Calculated properties

h-boron nitride, magnesium–vacancy complex (MgB–VB), at the measured lattice, charge -2, atom: Mg with 4 N at 1.89 to 2.47 Å, part of the defect by PBEsol ΔSCF on r2SCAN geometries (remark: such values missed their lab check, which had only other elements; the frozen core may make Mg's shifts 10 to 20% too large) → core-level Mg 2p binding-energy shift (relative to Mg on B's site at charge -1) 0.02 eV
rutile (titanium dioxide), aluminum–magnesium complex (AlTi–MgTi), charge -3, atom: Mg with 6 O at 2.03 to 2.07 Å, part of the defect by HSE06 ΔSCF on r2SCAN geometries (remark: such values missed their lab check, which had only other elements; the frozen core may make Mg's shifts 10 to 20% too large) → core-level Mg 2p binding-energy shift (relative to Mg on Ti's site at charge -2) -0.02 eV